First-principles data

compound, system, theory, remark, stable charge across the gap of monolayer WSe2 [e]
O DB with two Hf back bonds near the amorphous HfO₂/monolayer WSe₂ interface, 1.6 angstroms inside the HfO₂ (amorphous) from interface 1, r2SCAN+rVV10, one site in one model; shallow levels aren't counted, -1